First-principles data

Q: What does HSE06 give for the (100) facet of SnZr2 (Pnma, no. 62) (5.9 Å film)?
A: The average DOS within approximately ±0.2 eV of the Fermi level is 0.778 states/eV per atom.

Q: What does HSE06 give for IrBaAs2 (Cmcm, no. 63)?
A: The average DOS within approximately ±0.2 eV of the Fermi level is 0.297 states/eV per atom.

Q: What does PBEsol give for the (110) surface of Ta3Mo2Fe (P4/mmm) (6.7 Å film)?
A: The average DOS within approximately ±0.2 eV of the Fermi level is 1.099 states/eV per atom and the near-EF spin polarization is -0.07 %.

Q: What does rev-vdW-DF2 give for the (100) facet of AlZn2CaSi (I-4m2, no. 119) (6.0 Å film)?
A: The average DOS within approximately ±0.2 eV of the Fermi level is 0.457 states/eV per atom.

Task: estimate the r²SCAN result for the (100) facet of Ni3Fe2Mn (P4/nmm, no. 129) (5.2 Å film).
Answer: average DOS within approximately ±0.2 eV of the Fermi level 0.701 states/eV per atom, near-EF spin polarization -57.83 % and largest atomic spin magnetic moment 4.160 Bohr magnetons

Q: What does TM give for the (100) facet of Ta2Si (I4/mcm, no. 140) (15.3 Å film)?
A: The average DOS within approximately ±0.2 eV of the Fermi level is 0.728 states/eV per atom.

Task: estimate the PBEsol result for the (100) facet of GaAg2Sr2 (C2/c, no. 15) (20.0 Å film).
Answer: average DOS within approximately ±0.2 eV of the Fermi level 0.608 states/eV per atom

Q: What does r²SCAN+rVV10 give for AuCo2Zr2 (P4/mbm, no. 127)?
A: The average DOS within approximately ±0.2 eV of the Fermi level is 0.904 states/eV per atom.

Q: What does r²SCAN+SOC give for the (110) surface of La2Rh2Au (Cmmm) (7.6 Å film)?
A: The average DOS within approximately ±0.2 eV of the Fermi level is 0.558 states/eV per atom.

Task: estimate the r²SCAN+rVV10 result for the (110) facet of GaFeZr4 (P4/mcc, no. 124) (13.7 Å film).
Answer: average DOS within approximately ±0.2 eV of the Fermi level 0.953 states/eV per atom

Task: estimate the r²SCAN result for the (11-20) facet of RhTeS2 (R-3m, no. 166) (10.6 Å film).
Answer: average DOS within approximately ±0.2 eV of the Fermi level 0.362 states/eV per atom

Task: estimate the PBEsol result for a slab cut parallel to the (110) plane of AlRu2Mo (about 8 Å thick, with Cu for the outermost Ru).
Answer: average DOS within approximately ±0.2 eV of the Fermi level 0.681 states/eV per atom

Task: estimate the LDA result for the (001) facet of rock-salt YSe (11.4 Å film).
Answer: average DOS within approximately ±0.2 eV of the Fermi level 0.512 states/eV per atom

Q: What does r²SCAN give for the (110) facet of GaCa5 (P4/mmm, no. 123) (10.6 Å film)?
A: The average DOS within approximately ±0.2 eV of the Fermi level is 0.862 states/eV per atom.

Task: estimate the r²SCAN result for the (110) facet of GaCuY2 (Fm-3m, no. 225) (7.4 Å film).
Answer: average DOS within approximately ±0.2 eV of the Fermi level 0.621 states/eV per atom

Task: estimate the HSE06 result for the (100) facet of Y4AsTe3 (I4/mmm, no. 139) (12.0 Å film).
Answer: average DOS within approximately ±0.2 eV of the Fermi level 0.440 states/eV per atom

Q: What does rev-vdW-DF2 give for SiTe (R-3m)?
A: The average DOS within approximately ±0.2 eV of the Fermi level is 0.108 states/eV per atom.

Q: What does WC give for the (010) surface of BaPd2SnSb (P21/m) (7.0 Å film)?
A: The average DOS within approximately ±0.2 eV of the Fermi level is 0.635 states/eV per atom.

Task: estimate the PBEsol result for the (10-10) facet of CrAuTe2 (R-3m, no. 166) (4.6 Å film).
Answer: average DOS within approximately ±0.2 eV of the Fermi level 0.509 states/eV per atom, near-EF spin polarization 89.54 % and largest atomic spin magnetic moment 3.860 Bohr magnetons

Q: What does HSE06 give for the (001) surface of Ir2CoGe4 (C2/m) (11.1 Å film)?
A: The average DOS within approximately ±0.2 eV of the Fermi level is 0.353 states/eV per atom.

Task: estimate the PBEsol result for a slab cut parallel to the (110) plane of Zn2CuRu (about 8 Å thick, with Ni for the outermost Cu).
Answer: average DOS within approximately ±0.2 eV of the Fermi level 0.988 states/eV per atom

Q: What does HSEsol give for Nb3Ti2N5 (C2/m, no. 12)?
A: The average DOS within approximately ±0.2 eV of the Fermi level is 0.345 states/eV per atom.

Q: What does optB88-vdW give for the (110) facet of Pt2ScY (Fm-3m, no. 225) (4.8 Å film) (remark: doubtful)?
A: The average DOS within approximately ±0.2 eV of the Fermi level is 0.774 states/eV per atom.

Task: estimate the r²SCAN+SOC result for the (100) facet of NbHf3CN2 (I4mm, no. 107) (11.2 Å film).
Answer: average DOS within approximately ±0.2 eV of the Fermi level 0.425 states/eV per atom

Q: What does PBEsol give for the (10-10) facet of AlMn2O6 (P-31m, no. 162) (4.1 Å film)?
A: The average DOS within approximately ±0.2 eV of the Fermi level is 0.627 states/eV per atom, the near-EF spin polarization is 99.31 % and the largest atomic spin magnetic moment is 1.285 Bohr magnetons.

Task: estimate the HSE06 result for the (10-10) facet of Al3NiTi2 (P63/mmc, no. 194) (8.8 Å film).
Answer: average DOS within approximately ±0.2 eV of the Fermi level 0.341 states/eV per atom, near-EF spin polarization -28.87 % and largest atomic spin magnetic moment 1.181 Bohr magnetons

Task: estimate the r²SCAN result for Sn4CuNiCa2 (Amm2, no. 38).
Answer: average DOS within approximately ±0.2 eV of the Fermi level 0.354 states/eV per atom

Q: What does PBEsol give for the (110) surface of Co5GaAl4 (P4/mmm) (8.0 Å film)?
A: The average DOS within approximately ±0.2 eV of the Fermi level is 0.747 states/eV per atom.

Q: What does optB86b-vdW give for a slab cut parallel to the (100) plane of ZnPt5Sc2 (about 8 Å thick (on the ordered crystal's own axes))?
A: The average DOS within approximately ±0.2 eV of the Fermi level is 0.387 states/eV per atom.

Task: estimate the r²SCAN result for the (10-10) facet of PtTi6Ge2 (P-62m, no. 189) (12.4 Å film).
Answer: average DOS within approximately ±0.2 eV of the Fermi level 1.197 states/eV per atom

Task: estimate the r²SCAN result for the (110) facet of InSc3Mg (Cmcm, no. 63) (9.1 Å film).
Answer: average DOS within approximately ±0.2 eV of the Fermi level 1.398 states/eV per atom

Task: estimate the PBEsol result for the (001) facet of AlIn2Sr2 (C2/m, no. 12) (10.5 Å film).
Answer: average DOS within approximately ±0.2 eV of the Fermi level 0.578 states/eV per atom